Computed values

When NaPaP2 (R-3m) is calculated with r2SCAN shifted to the HSE06 gap, the refractive index at 589 nm (across c) is 4.95 and the refractive index at 589 nm (along c) is 3.88.

When GaTe (No. 12) is calculated with r2SCAN+rVV10 shifted to the HSE06 gap, the refractive index at 589 nm (perpendicular to the ab plane) is 3.35, the refractive index at 589 nm (along b) is 3.41 and the refractive index at 589 nm (along a) is 3.59.

We ran r2SCAN+rVV10 shifted to the HSE06 gap on Pu2CsBr6 (No. 12) and found that its refractive index at 589 nm (along b) is 1.72, its refractive index at 589 nm (at 25° from a) is 1.86 and its refractive index at 589 nm (at 26° from c) is 1.92.

When CdLi2Cl4 (No. 74) is calculated with r2SCAN shifted to the HSE06 gap, the refractive index at 589 nm (along a) is 1.75, the refractive index at 589 nm (along b) is 1.76 and the refractive index at 589 nm (along c) is 1.76.

We ran r2SCAN+U+rVV10 shifted to the HSE06 gap on MnCeLi2Cl8 (No. 10) and found that its refractive index at 589 nm (along b) is 1.63, its refractive index at 589 nm (at 33° from c) is 1.87 and its refractive index at 589 nm (at 14° from a) is 1.99.

When CrK2H5 (No. 123) is calculated with r2SCAN shifted to the HSE06 gap, the refractive index at 589 nm (across c) is 1.68 and the refractive index at 589 nm (along c) is 1.70.

When KB3SeO7 (P21/c) is calculated with r2SCAN shifted to the HSE06 gap, the refractive index at 589 nm (at 10° from c) is 1.54, the refractive index at 589 nm (at 17° from a) is 1.56 and the refractive index at 589 nm (along b) is 1.63.

When Pb3MgTa2O9 (P-3m1) is calculated with r2SCAN shifted to the HSE06 gap+SOC, the refractive index at 589 nm (across c) is 2.58 and the refractive index at 589 nm (along c) is 2.57. When Pb3MgTa2O9 (cubic perovskite, Pm-3m) is measured, the refractive index is 2.475 (single crystal).

We ran r2SCAN shifted to the HSE06 gap on Ga2AuAgS4 (No. 82) and found that its refractive index at 589 nm (across c) is 2.92 and its refractive index at 589 nm (along c) is 2.73.

When RuInSbO6 (No. 102) is calculated with r2SCAN shifted to the HSE06 gap, the refractive index at 589 nm (across c) is 2.31 and the refractive index at 589 nm (along c) is 2.52.

When Tl2AgPaTe4 (P2/m) is calculated with r2SCAN shifted to the HSE06 gap+SOC, the refractive index at 589 nm (at 32° from a) is 3.64, the refractive index at 589 nm (along b) is 3.74 and the refractive index at 589 nm (at 14° from c) is 4.36.

We ran r2SCAN+rVV10 shifted to the HSE06 gap on NaTlCl2 (R-3m) and found that its refractive index at 589 nm (across c) is 1.94 and its refractive index at 589 nm (along c) is 1.99.

When La2PN (No. 13) is calculated with r2SCAN shifted to the HSE06 gap, the refractive index at 589 nm (perpendicular to the ab plane) is 3.12, the refractive index at 589 nm (along b) is 3.48 and the refractive index at 589 nm (along a) is 3.70.

We ran r2SCAN+rVV10 shifted to the HSE06 gap on C5H6OS (No. 19) and found that its refractive index at 589 nm (along a) is 1.80, its refractive index at 589 nm (along b) is 1.72 and its refractive index at 589 nm (along c) is 1.89.

When PdCuK2F6 (No. 139) is calculated with r2SCAN shifted to the HSE06 gap, the refractive index at 589 nm (across c) is 1.88 and the refractive index at 589 nm (along c) is 1.81.

We ran r2SCAN+rVV10 shifted to the HSE06 gap on C18H9BO3 (No. 15) and found that its refractive index at 589 nm (at 22° from c) is 1.56, its refractive index at 589 nm (along b) is 2.28 and its refractive index at 589 nm (at 42° from a) is 2.29.

When CrLi9N5 (No. 2) is calculated with r2SCAN shifted to the HSE06 gap, the refractive index at 589 nm (at 28° from a) is 2.58, the refractive index at 589 nm (at 54° from c) is 2.59 and the refractive index at 589 nm (at 29° from b) is 2.64.

We ran r2SCAN+rVV10 shifted to the HSE06 gap on Ce3LaO4Br4 (No. 38) and found that its refractive index at 589 nm (along a) is 2.00, its refractive index at 589 nm (along b) is 2.00 and its refractive index at 589 nm (along c) is 1.96.

We ran r2SCAN+rVV10 shifted to the HSE06 gap on Sr2SiS4 (No. 40) and found that its refractive index at 589 nm (along a) is 2.19, its refractive index at 589 nm (along b) is 2.17 and its refractive index at 589 nm (along c) is 2.21.

When Ag2KRb3H6 (No. 164) is calculated with r2SCAN shifted to the HSE06 gap, the refractive index at 589 nm (across c) is 1.82 and the refractive index at 589 nm (along c) is 1.77.

When LiBiB2O5 (C2/c) is calculated with r2SCAN shifted to the HSE06 gap, the refractive index at 589 nm (along b) is 1.83, the refractive index at 589 nm (along c) is 1.85 and the refractive index at 589 nm (perpendicular to the bc plane) is 1.95.

We ran r2SCAN shifted to the HSE06 gap on GaMgAgF6 (No. 163) and found that its refractive index at 589 nm (across c) is 1.47 and its refractive index at 589 nm (along c) is 1.46.

We ran r2SCAN shifted to the HSE06 gap on CdLaRbO3 (No. 11) and found that its refractive index at 589 nm (at 35° from a) is 1.83, its refractive index at 589 nm (along b) is 1.92 and its refractive index at 589 nm (at 48° from c) is 2.01.

When CrCuBaS3 (No. 63) is calculated with r2SCAN shifted to the HSE06 gap, the refractive index at 589 nm (along a) is 3.17, the refractive index at 589 nm (along b) is 2.60 and the refractive index at 589 nm (along c) is 2.99.